According to r2SCAN, Au2 Mg1 Pd3 (space group Cmmm, #65) has an average interband dielectric loss factor ε″ over the 800–2500 nm band of 24.
At the r²SCAN+rVV10 level, Er2 La1 Rb3 Te6 (space group C2/m, #12) shows a first-neighbor distance r(Er–Te) of 3.08 Å, a first-neighbor distance r(La–Te) of 3.21 Å and a first-neighbor distance r(Rb–Te) of 3.55 Å.
According to r²SCAN+rVV10, Br8 Cs1 Ge2 La1 (space group P-1, #2) has a first-neighbor distance r(Ge–Br) of 2.44 Å, a first-neighbor distance r(La–Br) of 2.90 Å and a first-neighbor distance r(Cs–Br) of 3.48 Å.
According to r²SCAN+U, F8 Mo1 Rb1 Sn2 (space group P-1, #2) has an electric field gradient (EFG) Vzz at rubidium nuclei of -7.44 ×10²¹ V/m², a Rb-site field-gradient asymmetry parameter of 0.97, an abs(CQ) for Rb of 24.0 MHz, a highest pure quadrupole resonance frequency of rubidium of 13.8 MHz, an electric field gradient (EFG) Vzz at tin nuclei of -17.9 ×10²¹ V/m² and a Sn-site field-gradient asymmetry parameter of 0.14.
According to r2SCAN, Mg2Au4InSn (space group R-3m) has a resistivity–mean free path product along the worst axis of 13.8 ×10⁻¹⁶ Ω m².
At the r2SCAN level, Au4 La2 Rh3 (space group Fmmm, #69) shows a distance between nearest rhodium atoms of 2.70 Å, a distance between nearest gold atoms of 2.79 Å and a first-neighbor distance r(La–Au) of 3.17 Å.
At the r2SCAN level, Co8 La1 Si5 (space group I4/mcm, #140) shows a plasma frequency of 2.16 eV, a Fermi velocity vF (rms) of 2.58 ×10⁵ m/s, a ρ0λ product of 29.4 ×10⁻¹⁶ Ω m², a lowest free-carrier plasma energy of 1.90 eV, a plasma frequency along the direction where it is highest of 2.28 eV and a figure of merit ρλ along the optimal transport axis of 26.6 ×10⁻¹⁶ Ω m².
At the r2SCAN level, the 193Ir nuclear gamma resonance (NGR) spectrum of Ir5 Pd1 V2 (space group Amm2, #38) shows an average isomer shift relative to Ir metal of 0.69 mm/s.
According to r2SCAN, As4 Ni1 Ru3 (space group Pm, #6) has an average interband dielectric loss factor ε″ over the 800–2500 nm band of 27.
At the r²SCAN + spin-orbit coupling level, FrAsTeO6 (space group P312) shows a VB spin splitting of 1 meV and an energy separation of the spin-split conduction bands of 0.00 meV.
According to r²SCAN+rVV10, rhombohedral Bi has a Re(ε) at 633 nm of -23 and an imaginary permittivity ε″ at 633 nm of 48.
At the r2SCAN level, Al2 Te2 Y7 (space group Imm2, #44) shows a second-order elastic constant C11 of 80.3 GPa, a second-order elastic constant C12 of 48.2 GPa, a second-order elastic constant C13 of 43.7 GPa, a second-order elastic constant C22 of 97.0 GPa, a second-order elastic constant C23 of 36.6 GPa and a second-order elastic constant C33 of 90.6 GPa.